* Fe11Si (#65): PBEsol density of states N(E) averaged over approximately E_F ± 0.4 eV 0.908 states/eV per atom, spin polarization ratio near the Fermi energy 20.91 %, G_H 109.3 GPa, E_Hill 280.9 GPa, maximum spin magnetic moment on a single atom 2.368 μ_B, ν_H 0.285
* Ba3PbO5 (P-43m): MACE-MPA-0 (machine-learned potential) atomic volume 22.0 Å³/atom